Simulation summary

| Compound | Symmetry | Case | Functional | Remark | E_vac − E_CBM [eV] |
|---|---|---|---|---|---|
| Sr2In2O5 | C2/m | (100) surface, 19.2 Å film | PBEsol | - | 2.70 |
| Na2PdH4 | I4/mmm | (101) surface, 12.3 Å film | r²SCAN | - | 2.32 |
| (101)-oriented tetragonal Rb2TeBr4I2 surface | I4/m | film thickness 19.1 Å | r²SCAN | - | 4.06 |
| orthorhombic YSI | Pmmn | two-dimensional (2D) nanosheet, number of layers: 2 | rVV10 | - | 4.04 |
| cubic cesium tetrahydridoborate (CsBH4) | F-43m | (110)-oriented surface, film thickness 12.8 Å | r2SCAN+rVV10 | - | 0.81 |
| InAlPSb | Cc | (010) surface, 8.5 Å film | PBEsol | - | 4.05 |
| monoclinic Sn2WMo2S10 | Cm | two-dimensional (2D) nanosheet, number of layers: 2 | LDA | - | 5.59 |
| trigonal cesium chlorostannate (Cs2SnCl6) | P-3m1 | (10-10)-oriented surface, film thickness 18.7 Å | r²SCAN | - | 3.33 |
| CsIBr2 | R-3m | (10-10) surface, 7.4 Å film | r2SCAN+D4+SOC | - | 3.92 |
| (010)-oriented monoclinic CuZnGaSe3 surface | Cm | film thickness 7.9 Å | r²SCAN | - | 3.69 |
| (100)-oriented tetragonal ordered Mg0.2Zn0.8Se surface | I-4 | film thickness 13.5 Å | PBEsol | - | 4.53 |
| TeSe2 | - | sheet | HISS | - | 5.13 |
| (11-20)-oriented rhombohedral Ga4AlN2As3 surface | R3m | film thickness 5.5 Å | r²SCAN | - | 4.34 |
| TaWReS6 | - | two-dimensional (2D) nanosheet | rev-vdW-DF2 | - | 4.68 |
| (100)-oriented orthorhombic MgCd2S2Se surface | Imm2 | film thickness 10.4 Å | HISS | - | 3.70 |
| (11-20)-oriented rhombohedral CaPuO4 surface | R-3m | film thickness 3.8 Å | PBEsol+U+SOC | - | 3.80 |
| (010)-oriented monoclinic ordered Si0.5Ge0.5 surface | Cm | film thickness: 7.9 Å, termination: H | PBEsol | - | 3.50 |
| K2S3 | Cmc21 | (100) surface, 14.3 Å film | HSE06 | - | 2.78 |
| Cs2LiIrBr6 | P-3m1 | (11-20) surface, 11.2 Å film | LDA | - | 3.92 |
| (11-20)-oriented trigonal RbGaSbH surface | P3m1 | film thickness 4.4 Å | PBEsol | - | 2.72 |
| Pt4S3Se5 | Cm | sheet, 1 layer | r2SCAN+D3(BJ) | doubtful | 4.19 |
| (100)-oriented tetragonal ordered CdSe0.5Te0.5 surface | P4/nmm | film thickness 8.3 Å | PBEsol+D3(BJ) | - | 3.94 |
| (11-20)-oriented trigonal ordered AlAs0.5Sb0.5 surface | P3m1 | film thickness 6.3 Å | r²SCAN | - | 4.41 |
| (110)-oriented tetragonal ordered Hg0.5Zn0.5O surface | I-42d | film thickness 3.5 Å | vdW-DF3-opt1 | - | 4.73 |